Calculated properties

At the DFT-PBEsol level, rhombohedral RhTeBr (R3m, #160) (remark: doubtful) shows a hole effective mass (harmonic mean over directions) of 1.525 m0. At the r2SCAN+rVV10 level, a sheet of Cu2CrS4 (P-42m) (1 layer) shows an electron affinity of 5.11 eV. According to PET-OMat-S (machine-learned potential), rhombohedral B5PAs3Sb (R3m, #160) has a G_VRH of 109.7 GPa, an isotropic Young's modulus in the Voigt–Reuss–Hill (VRH) scheme of 254.3 GPa, a C11 of 275.7 GPa, a C12 of 51.54 GPa, a C13 of 39.87 GPa and a C33 of 303.7 GPa. At the SCAN+rVV10 level, K2HgCl4 (C2/m) (remark: doubtful: it includes the strain energy of another functional's geometry) shows an E_f of -1.62 eV per atom. At the r2SCAN+SOC level, monoclinic Ba2Ag2Cu2SeS3 (Cm, #8) (remark: doubtful) shows an electron effective mass m* of 0.51 m0. According to DFT-r2SCAN, monoclinic K4AuBr2Cl (P2/m, #10) has a mass per unit volume of 3.243 g/cm³, an average nearest-neighbor distance of 3.247 Å, a unit cell dimension a of 8.013 Å, a b-axis lattice constant of 4.616 Å, a cell parameter along the c axis of 8.050 Å and a conventional-cell β of 109.3 °. According to DFT-r2SCAN, a neutral vacant lanthanum site (next to 2 C and 4 Se) in monoclinic La4CSe3 (P2/c, #13) (32-atom supercell) has an electronic DOS in a window of about ±0.4 eV centered on the Fermi energy of 0.319 states/eV per atom. According to r2SCAN+D3(BJ)-ATM, CaZrV2O8 (I-4m2) has a volume per atom of 12.5 Å3/atom. At the DFT-r2SCAN level, Sn substituting for Sb in LiTl2SbCl6 (C2/m) (1 in 4) shows a total spin magnetic moment of the cell of 1 μB and a highest spin magnetic moment among all atomic sites of 0.304 μB. At the DFT-PBEsol level, a substitutional silver impurity at the copper site in stannite-type Cu2HgSnSe4 (site fraction 1/8) shows a substitution energy of 0.24 eV. At the HISS level, the (010) surface of YO2 (C2/m) (7.4 Å film) shows a theoretical electronic band gap of 4.64 eV. At the DFT-r2SCAN level, Al substituting for Zn in Y2Co2Zn (P4/mbm) (1 in 6) (remark: doubtful: the cells may be in different spin or electronic states, so their differences needn't come from the stated change) shows a substitution energy of -2.09 eV. According to DFT-HSE06, Pd substituting for Cu in MgHfCu4 (F-43m) (1 in 16) (remark: doubtful: it includes the strain energy of another functional's geometry) has a substitution energy of -1.02 eV. According to DFT (LDA), a neutral aluminum antisite on the gallium site in orthorhombic GaAl3N3P (Amm2, #38) (64-atom supercell) has a theoretical electronic gap between occupied and empty levels of 0.000 eV. According to DFT-r2SCAN, triclinic Hg2SnGeAsP3 (P1, #1) has a mean separation ⟨d⟩ between phosphorus and its 4 closest neighbors of 2.501 Å. According to DFT-HSE06, a neutral Sn-on-Bi antisite in PbBi2SnO6 (R-3) (40-atom cell) (remark: doubtful: the cells may differ in a second way, such as a distortion that only some of them made, so their differences needn't come from the stated change) has a theoretical width of the largest electronic gap close to EF of 3.036 eV.